When MoMnBaO6 in P312 is calculated with r2SCAN+U and HSE06, the high-frequency dielectric constant is 4.59, the index of refraction is 2.14, the Δn is 0.456, the sub-bandgap reflectance is 0.132, the αel is 16.8 Å³ per formula unit and the wavenumber of the highest-lying longitudinal polar phonon is 744 cm⁻¹.

When VCoS3 in P2_1/m is calculated with r2SCAN+rVV10 and HSE06, the high-frequency dielectric constant is 13.3, the vibrational part of the static dielectric constant is 2.83, the index of refraction is 3.65, the Δn is 0.547, the sub-bandgap reflectance is 0.325 and the αel is 14.8 Å³ per formula unit.